First-principles data

| compound | case | method | remark | piezoelectric charge constant d31 [pm/V] | piezoelectric charge constant d32 [pm/V] | piezoelectric charge constant d15 [pm/V] | piezoelectric charge constant d24 [pm/V] |
|---|---|---|---|---|---|---|---|
| Pca2₁ Hf0.5Zr0.5O2 with 12.5% Tm on cation sites, compensated by vacancies on 3.12% of O sites | unstressed, one Hf14Zr14Tm4O62 special quasi-random structure, single-domain, long axis labelled 1, positive 3 along the polarization relative to the fluorite parent phase | HSE06 | not checked against measurements | 1.5 | -2.9 | 3.2 | 8.8 |
| Hf0.5Zr0.5O2 (polar orthorhombic, No. 29) doped with Y and V on 9.38% and 9.38% of the cation sites respectively | unstressed, one Hf13Zr13Y3V3O64 special quasi-random structure, single-domain, long axis labelled 1, positive 3 along the polarization relative to the fluorite parent phase | r2SCAN | not checked against measurements; the polar phase is strongly distorted; uncertain, as one strain is very soft | -11.8 | -6.5 | -73.5 | 8.6 |